Q: What does r²SCAN+rVV10 give for an isolated ZnO(10-10) slab of 6 cation planes built from the P6_3mc wurtzite phase (unpassivated slab, 2×1 in-plane supercell, 1 Mg in place of Zn per 34 Å², dopants in the second cation plane) (remark: not checked against measurements)?
A: The solution energy (taking up rock-salt MgO and giving off wurtzite ZnO) is 0.252 eV per Mg and the change on doping in the vacuum-level step (face near the dopants minus far face) is 0.01 eV.